DFT results

Crystal; Symmetry; Theory; Result
orthorhombic PtGe₂ (platinum digermanide); Pnnm, No. 58; HSE; lowest optical phonon at the zone centre (negative if imaginary) 74.97 cm⁻¹
rhombohedral La₄Mg₃Ga; R3̄m, No. 166; MACE-MPA-0 (machine-learned potential); lowest optical phonon at the zone centre (negative if imaginary) 58.95 cm⁻¹
orthorhombic ScAgAlSn; Pmmm, No. 47; r²SCAN; "lowest optical phonon at the zone centre (negative if imaginary) 67.41 cm⁻¹; electron-phonon coupling constant λ 0.269; electrons' mean free path at 300 K 13.88 nm"
monoclinic RuPSe; P2₁/c, No. 14; GGA-PBEsol; lowest optical phonon at the zone centre (negative if imaginary) 133.3 cm⁻¹